First-principles data

With HSE, we obtain for 3C-SiC in F-43m a calculated energy gap of 2.26 eV. In the lab, SiC (F-43m) shows a band gap of 2.3 eV (3C, indirect).